First-principles data

With GLLB-SC, we obtain for F₆SrTi [R3̄m] ((0001) biaxial strain, ε = -2.25%) a calculated energy band gap of 7.40 eV.